formula & space group & functional & remark & mixing energy relative to SeO$_{2}$ and TeO$_{2}$ in the Pmc21 structure [meV/atom] \\
\hline
Te3SeO8 & Pm & r²SCAN+D3(BJ) & doubtful: the cell and its end members may not have kept one structure & 1.537 \\